DFT results

compound; case; theory; remark; result
cleavage of the Ge–O bond by HF in water for the Ge(OH)3-OSiH3 cluster model of oxidized SiGe; 3 additional explicit H₂O, etchant at 1 mol L⁻¹, associative reaction path; ωB97M-V/SMD//B3LYP-D4; this method missed its lab check; "G(reactant complex) − G(separated reactants) at 25 °C 22.9 kJ/mol; Gibbs free energy of the first transition state (Ge-F bond formation and 2 H transfers) relative to the separated reactants at 25 °C 34.7 kJ/mol; G(first intermediate, adduct) − G(separated reactants) at 25 °C 20.5 kJ/mol; relative free energy at 25 °C of the adduct formed as the second intermediate, with the sum of the isolated reactants set to zero 20.5 kJ/mol; Gibbs energy ΔG of the Ge–O bond-breaking transition state TS3 at 25 °C referenced to infinitely separated reactants 27.2 kJ/mol; relative Gibbs energy of the post-reaction complex (25 °C, separated reactants as zero) 23.7 kJ/mol"
N adatom on H-terminated Si(111) (one H per top-layer Si atom); coverage 0.87 per nm², reacted: NH (with H from the surface, on Si); rev-vdW-DF2//r2SCAN+rVV10; "not checked against measurements; other products may be lower"; reactive adsorption energy from the gas (negative if exothermic) -4.31 eV
amorphous oxide of In and Zn in the atomic ratio 1:1; "In atom (bonded to 6 O; 3.83 Å from the defect) at interstitial H (charge -1; as H on metal; nearest metals Zn at 1.6 Å, In at 1.9 Å, Zn at 2.4 Å, Zn at 2.7 Å and In at 2.8 Å)"; LAK on r2SCAN geometries; "such values missed their lab check, which had only other elements; a learned potential made the glass; usually not the lowest form at this charge"; ¹¹⁵In C_Q -239 MHz
bare (001) surface of C54-TiSi2; C atom (bonded to 2 O and C, and to Si of the surface) of intact adsorbed EtCOOH, surface coverage 0.64 nm⁻²; RPBE ΔSCF on r2SCAN+rVV10 geometries; "its lab check passed, but had no case like this; the thin slab distorts; the surface is metastable, as it has a lower form; a bond of the surface opens"; binding energy of the C 1s photoemission line (zero at the Fermi level, calibrated using one measured line) 287.13 eV